## SiMe4 adsorbed on TiN(111), with a full layer of O in the places of the next N, molecular adsorption, coverage 1.08 nm⁻²
r2SCAN+rVV10 results
remark: an idealized termination
shortest adsorbate-surface H(ads)···Ti(surf) contact (non-bonded): 3.46 Å

## RuCp2 adsorbed on fluorinated rutile TiO2(110), with 5.2 terminal F and 5.2 bridging F per nm², molecular adsorption, coverage 0.87 nm⁻²
r2SCAN+rVV10 results
remark: the gap nearly closes, so it's sensitive to the cell and method; the surface is metastable, as it has a lower form
shortest adsorbate-surface H(ads)···Ti(surf) contact (non-bonded): 3.48 Å
largest change in d(Ru–C) from the free to the adsorbed molecule: 0.010 Å